Calculations on hexagonal La2O2S (P6_3/mmc, hexagonal) with r2SCAN yield an rms displacement of La along c at 298 K of 0.069 Å, a u_rms of La perpendicular to c at 298 K of 0.071 Å, an rms displacement of O along c at 298 K of 0.083 Å, a u_rms of O perpendicular to c at 298 K of 0.087 Å, an rms displacement of S along c at 298 K of 0.081 Å and a u_rms of S perpendicular to c at 298 K of 0.087 Å.

Calculations on BaSr2S3 (P-3m1) with r2SCAN+rVV10 yield an rms displacement of Ba along c at 298 K of 0.096 Å, a u_rms of Ba perpendicular to c at 298 K of 0.094 Å, an rms displacement of Sr along c at 298 K of 0.092 Å, a u_rms of Sr perpendicular to c at 298 K of 0.094 Å, an rms displacement of S along c at 298 K of 0.096 Å and a u_rms of S perpendicular to c at 298 K of 0.096 Å.